First-principles data

The band of the rock of CH3 bonded to O (mixed with the bend of OH bonded to Si; 7 modes per cell) at the reacting site before the step O-H* + O-Hf(OMe)3* → (O)2Hf(OMe)2* + MeOH (earlier: Hf(OMe)4 monomer binds at O-H and loses OMe as MeOH) on amorphous SiO2 with 4.1 OH per nm² (1.5 nm² cell) was studied in rev-vdW-DF2 (remark: not checked against measurements; one small patch, and a learned potential made the glass), where its infrared intensity (per cell, field normal to the surface) equals 180 km/mol.